{"formula": "ScGaS3", "sg": "Cc", "xc": "r2SCAN", "calculated bandgap energy [eV]": 2.34}
{"formula": "HfOS", "sg": "I4/m", "xc": "r2SCAN+rVV10", "calculated bandgap energy [eV]": 2.20}
{"formula": "Pt3GeO8", "sg": "P2/m", "xc": "HSE06", "calculated bandgap energy [eV]": 1.68}
{"formula": "NbTe2", "sg": "C2/m", "xc": "r2SCAN", "calculated bandgap energy [eV]": 0.00, "observed": "NbTe2 (phase not stated): band gap 0 eV (metallic, no gap)"}
{"formula": "ZnGa4P4S", "sg": "R3m", "xc": "HSE06", "calculated bandgap energy [eV]": 1.27}
{"formula": "Cu3GeS4", "sg": "Pmn21", "xc": "HSE06", "calculated bandgap energy [eV]": 0.00}
{"formula": "BeP2", "sg": "C2/c", "xc": "HSE06", "calculated bandgap energy [eV]": 1.54}
{"formula": "CuPdSe2Cl", "sg": "Pnma", "xc": "HSE06", "calculated bandgap energy [eV]": 1.32}